Q: What does PET-OMat-S (machine-learned potential) give for rhombohedral InAl4As3Sb2 (R3m, #160)?
A: The elastic stiffness constant C44 is 27.25 GPa.

Task: estimate the MACE-MPA-0 (machine-learned potential) result for monoclinic TiNiTe4 (P2/m, #10).
Answer: bulk modulus B 35 GPa

Q: What does DFT (LDA) give for trigonal InBSb2 (P3m1, #156)?
A: The DOS near EF (about ±0.2 eV) is 0.238 states/eV per atom and the average electron speed at the Fermi level is 4.482 10⁵ m/s.

Q: What does MACE-MPA-0+D3(BJ) (machine-learned potential) give for tetragonal LiBiO2 (P4mm, #99)?
A: The lowest zone-center optical phonon frequency (negative if imaginary) is 206.7 cm⁻¹.

Task: estimate the revTPSS result for MgGeN2 (P21/c).
Answer: atomic volume 12.3 Å³ per atom

Task: estimate the DFT-PBE result for tetragonal GeYInSe4 (I-4m2, #119) (remark: doubtful: it includes the strain energy of another functional's geometry).
Answer: E_form -0.78 eV/atom

Task: estimate the WC result for Si3GeO8 (C2).
Answer: directionally averaged hole effective mass (harmonic mean) 2.343 m0

Q: What does GFN1-xTB (tight binding) give for monoclinic GeSi2N4 (Pm, #6) (10 GPa)?
A: The computed smallest direct gap is 4.108 eV.